Computed values

We ran LDA on CrPt5P (P4/mmm, no. 123) and found that its net magnetic moment μ is 0.46 μB per atom.